{"formula": "monoclinic Zn₂GaAl₂", "sg": "C2/m", "xc": "r²SCAN", "NN Zn–Zn separation [Å]": 2.52, "minimum Zn–Al interatomic distance [Å]": 2.62, "minimum Ga–Al interatomic distance [Å]": 2.66}
{"formula": "orthorhombic Cs₂MgTiS₄", "sg": "Fddd", "xc": "r²SCAN+rVV10", "minimum Ti–S interatomic distance [Å]": 2.27, "minimum Mg–S interatomic distance [Å]": 2.42, "minimum Cs–S interatomic distance [Å]": 3.63}
{"formula": "orthorhombic Y₂Mo₃Ge₄", "sg": "Pnma", "xc": "r²SCAN", "minimum Mo–Ge interatomic distance [Å]": 2.58, "minimum Y–Ge interatomic distance [Å]": 2.81}
{"formula": "tetragonal YThPt₆", "sg": "P4/mmm", "xc": "r²SCAN", "NN Pt–Pt separation [Å]": 2.91, "minimum Y–Pt interatomic distance [Å]": 2.91, "minimum Th–Pt interatomic distance [Å]": 2.94}
{"formula": "trigonal Rb₃Pa₂PuO₉", "sg": "P3̄m1", "xc": "r²SCAN", "minimum Pu–O interatomic distance [Å]": 2.15, "minimum Pa–O interatomic distance [Å]": 2.19, "minimum Rb–O interatomic distance [Å]": 3.06}
{"formula": "EuThF6", "sg": "Cmme", "xc": "r²SCAN", "minimum Th–F interatomic distance [Å]": 2.25, "minimum Eu–F interatomic distance [Å]": 2.45}
{"formula": "tetragonal Ti₂Ru₃Al", "sg": "P4/mmm", "xc": "r²SCAN", "minimum Ti–Ru interatomic distance [Å]": 2.61, "minimum Ru–Al interatomic distance [Å]": 2.62}
{"formula": "tetragonal SrMg₂AuZn", "sg": "I4mm", "xc": "r²SCAN", "minimum Au–Zn interatomic distance [Å]": 2.61, "minimum Mg–Au interatomic distance [Å]": 2.77, "minimum Sr–Zn interatomic distance [Å]": 3.39}
{"formula": "triclinic Ag₃CoBr₂Cl₆", "sg": "P1̄", "xc": "r²SCAN+U", "minimum Co–Cl interatomic distance [Å]": 2.37, "minimum Ag–Cl interatomic distance [Å]": 2.41, "minimum Ag–Br interatomic distance [Å]": 2.54}
{"formula": "tetragonal Ca₄SiP₄", "sg": "P4₂/nmc", "xc": "r²SCAN", "minimum Si–P interatomic distance [Å]": 2.26, "minimum Ca–P interatomic distance [Å]": 2.92}
{"formula": "triclinic BiInSn₂Br₈", "sg": "P1̄", "xc": "r²SCAN+rVV10", "minimum Sn–Br interatomic distance [Å]": 2.72, "minimum Bi–Br interatomic distance [Å]": 2.86, "minimum In–Br interatomic distance [Å]": 3.21}
{"formula": "orthorhombic Ru₂RhGa₃", "sg": "Cmmm", "xc": "r²SCAN", "minimum Ru–Ga interatomic distance [Å]": 2.57, "minimum Rh–Ga interatomic distance [Å]": 2.60}
{"formula": "rhombohedral La₅S₄Br", "sg": "R3̄m", "xc": "r²SCAN+rVV10", "minimum La–S interatomic distance [Å]": 2.87, "minimum La–Br interatomic distance [Å]": 3.13}
{"formula": "triclinic Ca₂Te₃O₈", "sg": "P1̄", "xc": "r²SCAN", "minimum Te–O interatomic distance [Å]": 1.86, "minimum Ca–O interatomic distance [Å]": 2.30}
{"formula": "rhombohedral Ti₂Fe₃As₂", "sg": "R3m", "xc": "r²SCAN", "minimum Ti–Fe interatomic distance [Å]": 2.39, "minimum Fe–As interatomic distance [Å]": 2.40}
{"formula": "tetragonal CaPd₂Zn₂", "sg": "I4/mmm", "xc": "r²SCAN", "minimum Pd–Zn interatomic distance [Å]": 2.48, "minimum Ca–Zn interatomic distance [Å]": 3.15}